First-principles data

Compound & Symmetry & Method & ⟨ε_2^inter⟩ (800–2500 nm) \\
\hline
YCu6Au6 & No. 71 & r²SCAN & 55 \\
LiCu2Sn & No. 194 & r²SCAN & 9.5 \\
NbSnBi & Fddd & r²SCAN & 35 \\
Pd8SnBi2 & No. 71 & r²SCAN & 40 \\
ZrTiCo2 & P4/mmm & r²SCAN & 20 \\
Ba3Ga5 & No. 63 & r²SCAN & 22 \\
TiPd9Sb2 & No. 123 & r²SCAN & 44 \\
L11 NiCu & - & r²SCAN & 40 \\
PtGa3 & Cmcm & r²SCAN & 31 \\
ScNbNi4Al2 & No. 123 & r²SCAN & 27 \\
EuBe2P2 & P-3m1 & r²SCAN & 6.4 \\
Ti2MnRh & No. 123 & r²SCAN & 43 \\
Sc2AgGe2 & No. 127 & r²SCAN & 23 \\
Pt9Cu2Au & No. 123 & r²SCAN & 61 \\
Rh2ZnB2 & No. 139 & r²SCAN & 19 \\
V2CrRu3 & No. 65 & r²SCAN & 52 \\
Sc4RhPdGa2 & No. 166 & r²SCAN & 16 \\
Ta2Ni4Zn3 & No. 164 & r²SCAN & 27 \\
La2Ag2Si3 & No. 63 & r²SCAN & 23 \\
YAgGa2 & Cmcm & r²SCAN & 30 \\
FeNi6Pd & No. 187 & r²SCAN & 38 \\
SrPt2B2C & No. 139 & r²SCAN & 17 \\
BaYbZn2Sn2 & No. 164 & r²SCAN & 17 \\
CaLa2Pt4Ge3 & No. 115 & r²SCAN & 31 \\
ScTiPd2 & Fm-3m & r²SCAN & 34 \\
Hf6ZnBi2 & No. 189 & r²SCAN & 27 \\
MgTi3Ni4 & R-3m & r²SCAN & 33 \\
Hf3Zr2As2 & No. 12 & r²SCAN & 38 \\
CaTa2Rh3 & No. 123 & r²SCAN & 37 \\
LuZn12 & No. 139 & r²SCAN & 47 \\
LaNiRhP2 & No. 129 & r²SCAN & 31 \\
AgPdO3 & No. 65 & r²SCAN & 10 \\